DFT results

Mn₃CuV₂O₉ [No. 158] was studied in PBE+U, where its unit cell dimension a equals 5.201 Å and its lattice parameter c equals 14.31 Å.
rhombohedral LaFeO3 [R-3c] (no spin) was studied in PBE, where its unit cell dimension a equals 5.491 Å, its lattice parameter c equals 13.07 Å, its crystal density equals 7.087 g/cc and its mean NN distance equals 2.043 Å. As measured, LaFeO3 (perovskite, Pnma) has a density of 6.631 g/cm³ (from unit-cell volume).